* BaCN$_{2}$ in R$\bar{3}$m, -0.5% isotropic strain within the (0001) plane: DFT-r2SCAN cell volume per atom 20 Å^3/atom